{"formula": "alpha-cristobalite SiO2 (101) surface carrying 4.9 × 10¹⁴ single silanols/cm²", "case": "band of the bend of CH bonded to two C and Hf (mixed with the C-C stretch of CH bonded to two C and Hf; the highest in wavenumber of 5 such; 2 modes per cell) at the reacting site before the step O-Hf(C5H5)(NMe2)2* → O-HfH(C5H5)(NMe2)* + MeN=CH2 (earlier: HfCp(NMe2)3 binds at O-H and loses NMe2 as HNMe2), 1.6 nm² cell", "xc": "DFT (PBEsol)", "remark": "such values missed their lab check in r2SCAN+rVV10", "intensity-weighted centroid of the harmonic frequencies [1/cm]": 1428}
{"formula": "Si(100)-(2×1), with one NH2 and one H on each dimer, and every NH2 on the same side of the row", "case": "band of the symmetric N-H stretch of weakly hydrogen-bonded NH2 bonded to Si (one mode per cell) at the reacting site after the step N-H* + SiMe3(NMe2) → N-SiMe3* + HNMe2, 1.2 nm² cell", "xc": "r2SCAN+rVV10", "remark": "the product may have lower forms", "band position (harmonic approximation) [1/cm]": 3485, "harmonic vibrational frequency upon H-to-D isotopic substitution [1/cm]": 2519}